DFT results

Task: estimate the r2SCAN+D3(BJ) result for cubic LiCuS (#216) (pressure: 12 GPa) (remark: without LO-TO splitting).
Answer: highest-frequency Γ mode without LO–TO splitting 475 1/cm